* HfAl (Cmcm), 0.2 at.% excess Al: r²SCAN + transition-state theory with r²SCAN vibrations (remark: this method missed its lab check on diffusion in compounds; a lower path may exist) local Arrhenius slope −kB ∂ln D/∂(1/T) at 300 °C for net-transport, non-tracer D of Hf along c 4.02 eV, base-10 logarithm of the net-transport diffusion coefficient of hafnium along [001], as distinct from its tracer value, in cm²/s at 100 °C -57.1, base-10 logarithm of the net-transport diffusion coefficient of hafnium along [001], as distinct from its tracer value, in cm²/s at 300 °C -38.4, base-10 logarithm of the net-transport diffusion coefficient of hafnium along [001], as distinct from its tracer value, in cm²/s at 400 °C -33.1, Arrhenius pre-exponential term for net Hf transport diffusivity along [001], not tracer diffusivity 0.001 cm²/s, activation volume for net-transport (non-tracer) diffusion of Hf along the c axis 1.03 atomic volumes